First-principles data

We ran PBEsol+DMFT on a substitutional Cr impurity at the Fe site (Cr_Fe) in Mn₆FeCo (P4/mmm, #123) (1 in 4) and found that its max. long-lived d moment (PM state) is 0.753 Bohr magnetons and its largest instantaneous d-shell magnetic moment is 2.193 Bohr magnetons.

When KAgRuF₆ (P312, #149) is calculated with PBEsol+DMFT, the max. long-lived d moment (PM state) is 1.872 Bohr magnetons and the largest instantaneous d-shell magnetic moment is 2.082 Bohr magnetons.

When TaCo2 (Fd-3m) is calculated with PBEsol+DMFT, the max. long-lived d moment (PM state) is 0.228 Bohr magnetons, the largest instantaneous d-shell magnetic moment is 1.476 Bohr magnetons and the mass enhancement factor is 1.361.

When Nb₂CoSi₂ (Immm, #71) is calculated with PBEsol+DMFT, the max. long-lived d moment (PM state) is 0.163 Bohr magnetons, the largest instantaneous d-shell magnetic moment is 1.724 Bohr magnetons and the mass enhancement factor is 1.235.

We ran PBEsol+DMFT on the (110) face of CoPt₈ (I4/mmm, #139) (5.8 Å film) and found that its max. long-lived d moment (PM state) is 1.812 Bohr magnetons and its largest instantaneous d-shell magnetic moment is 2.014 Bohr magnetons.

We ran PBEsol+DMFT on a neutral Si vacancy (site 2 of 3) in Mn3Fe8Si5 (Pm-3m) (32-atom cell) and found that its max. long-lived d moment (PM state) is 2.520 Bohr magnetons and its largest instantaneous d-shell magnetic moment is 2.912 Bohr magnetons.

When a substitutional Au impurity at the Ta site (Au_Ta) in trirutile-type NiTa₂O₆ (1 in 8) is calculated with PBEsol+DMFT, the max. long-lived d moment (PM state) is 1.861 Bohr magnetons and the largest instantaneous d-shell magnetic moment is 1.902 Bohr magnetons.

When a substitutional Cu impurity at the Mn site (Cu_Mn) (8-fold site) in La₃Mn₂Sb₃O₁₄ (R3̄m, #166) (1 in 4) is calculated with PBEsol+DMFT, the max. long-lived d moment (PM state) is 4.851 Bohr magnetons and the largest instantaneous d-shell magnetic moment is 4.867 Bohr magnetons.

We ran PBEsol+DMFT on W substituting for Mn in VMnRuCo (F-43m) (1 in 8) and found that its max. long-lived d moment (PM state) is 3.442 Bohr magnetons and its largest instantaneous d-shell magnetic moment is 3.630 Bohr magnetons.

We ran PBEsol+DMFT on a substitutional Fe impurity at the Co site (Fe_Co) in CoPd₂Al₃ (P4/mmm, #123) (1 in 4) and found that its max. long-lived d moment (PM state) is 0.327 Bohr magnetons and its largest instantaneous d-shell magnetic moment is 1.653 Bohr magnetons.

When TiPSe4 (P2/m) is calculated with PBEsol+DMFT, the max. long-lived d moment (PM state) is 0.074 Bohr magnetons, the largest instantaneous d-shell magnetic moment is 1.485 Bohr magnetons and the mass enhancement factor is 1.055.

When the (101̄0) face of Sc₂Co₃Ga (P6₃/mmc, #194) (8.6 Å film) is calculated with PBEsol+DMFT, the max. long-lived d moment (PM state) is 0.722 Bohr magnetons, the largest instantaneous d-shell magnetic moment is 1.523 Bohr magnetons and the mass enhancement factor is 1.829.

When the (100) face of ScNbSi (P4/nmm, #129) (3.8 Å film) is calculated with PBEsol+DMFT, the max. long-lived d moment (PM state) is 0.176 Bohr magnetons, the largest instantaneous d-shell magnetic moment is 1.760 Bohr magnetons and the mass enhancement factor is 1.077.

We ran PBEsol+DMFT on the (001) face of VCr₂ (I4/mmm, #139) (4.3 Å film) and found that its max. long-lived d moment (PM state) is 2.227 Bohr magnetons and its largest instantaneous d-shell magnetic moment is 2.974 Bohr magnetons.

We ran PBEsol+DMFT on the (0001) surface of MgMn2F6 (R-3) (5.1 Å film) and found that its max. long-lived d moment (PM state) is 4.919 Bohr magnetons and its largest instantaneous d-shell magnetic moment is 4.927 Bohr magnetons.

We ran PBEsol+DMFT on the (100) face of SrNiGeN (P4/nmm, #129) (7.5 Å film) and found that its max. long-lived d moment (PM state) is 0.014 Bohr magnetons, its largest instantaneous d-shell magnetic moment is 0.673 Bohr magnetons and its mass enhancement factor is 1.012.

When the (101̄1) face of Ni (R3̄m, #166) (10.5 Å film) is calculated with PBEsol+DMFT, the max. long-lived d moment (PM state) is 0.641 Bohr magnetons, the largest instantaneous d-shell magnetic moment is 1.042 Bohr magnetons and the mass enhancement factor is 2.703.

When a substitutional Ag impurity at the Cu site (Ag_Cu) (site 1 of 2) in SrCu₃O₄ (Cmmm, #65) (1 in 12) is calculated with PBEsol+DMFT, the max. long-lived d moment (PM state) is 0.563 Bohr magnetons and the largest instantaneous d-shell magnetic moment is 0.911 Bohr magnetons.

When the (110) face of TiNiAl₂ (P4/mmm, #123) (4.0 Å film) is calculated with PBEsol+DMFT, the max. long-lived d moment (PM state) is 0.626 Bohr magnetons, the largest instantaneous d-shell magnetic moment is 1.734 Bohr magnetons and the mass enhancement factor is 1.672.

We ran PBEsol+DMFT on a neutral P-on-Ni antisite (next to 2 Ge and 2 P) in La2Ni4GeP3 (P4mm) (30-atom cell) and found that its max. long-lived d moment (PM state) is 0.043 Bohr magnetons and its largest instantaneous d-shell magnetic moment is 0.984 Bohr magnetons.

We ran PBEsol+DMFT on Co₂Pt₂Ni₃ (I4/mmm, #139) and found that its max. long-lived d moment (PM state) is 1.502 Bohr magnetons, its largest instantaneous d-shell magnetic moment is 1.843 Bohr magnetons and its mass enhancement factor is 3.859.

We ran PBEsol+DMFT on Cs₂Rh₂NiS₄ (Fmmm, #69) and found that its max. long-lived d moment (PM state) is 0.284 Bohr magnetons, its largest instantaneous d-shell magnetic moment is 1.225 Bohr magnetons and its mass enhancement factor is 1.323.

When a substitutional Co impurity at the As site (Co_As) (5-fold site) in Y₂Ni₄GeAs₃ (P4̄m2, #115) (8.33% Co) is calculated with PBEsol+DMFT, the max. long-lived d moment (PM state) is 1.271 Bohr magnetons and the largest instantaneous d-shell magnetic moment is 1.738 Bohr magnetons.

When the (010) face of CoCu₂Al₄ (Cm, #8) (4.1 Å film) is calculated with PBEsol+DMFT, the max. long-lived d moment (PM state) is 0.853 Bohr magnetons, the largest instantaneous d-shell magnetic moment is 1.523 Bohr magnetons and the mass enhancement factor is 2.015.

When a substitutional Mn impurity at the Co site (Mn_Co) in Fe₉Co₂Pt (P4/mmm, #123) (1 in 4) is calculated with PBEsol+DMFT, the max. long-lived d moment (PM state) is 2.162 Bohr magnetons and the largest instantaneous d-shell magnetic moment is 2.700 Bohr magnetons.

We ran PBEsol+DMFT on a neutral Mo vacancy (site 1 of 2) in WMo2VTe8 (P3m1) (36-atom cell) and found that its max. long-lived d moment (PM state) is 0.784 Bohr magnetons and its largest instantaneous d-shell magnetic moment is 2.013 Bohr magnetons.

We ran PBEsol+DMFT on the (100) face of CoTeO₃ (Pnma, #62) (12.0 Å film) (remark: not the ground state) and found that its max. long-lived d moment (PM state) is 2.891 Bohr magnetons and its largest instantaneous d-shell magnetic moment is 2.913 Bohr magnetons.

We ran PBEsol+DMFT on the (110) face of Ni₄Zn (I4/m, #87) (3.9 Å film) and found that its max. long-lived d moment (PM state) is 0.549 Bohr magnetons, its largest instantaneous d-shell magnetic moment is 0.999 Bohr magnetons and its mass enhancement factor is 3.070.

When a neutral vacancy on the P sublattice (V_P) in KH₃Cu₂P₂O₈F₂ (C2/m, #12) (36-atom cell) is calculated with PBEsol+DMFT, the max. long-lived d moment (PM state) is 0.860 Bohr magnetons and the largest instantaneous d-shell magnetic moment is 1.013 Bohr magnetons.

We ran PBEsol+DMFT on Rh₂NiAl (Fm3̄m, #225) and found that its max. long-lived d moment (PM state) is 0.548 Bohr magnetons, its largest instantaneous d-shell magnetic moment is 1.181 Bohr magnetons and its mass enhancement factor is 1.774.

When a substitutional Ru impurity at the Ti site (Ru_Ti) in Cu3Au-type TiPt₃ (1 in 8) is calculated with PBEsol+DMFT, the max. long-lived d moment (PM state) is 1.896 Bohr magnetons and the largest instantaneous d-shell magnetic moment is 2.239 Bohr magnetons.

We ran PBEsol+DMFT on Rh2O3(II)-type Fe2O3 (Pbcn) and found that its max. long-lived d moment (PM state) is 4.721 Bohr magnetons and its largest instantaneous d-shell magnetic moment is 4.746 Bohr magnetons.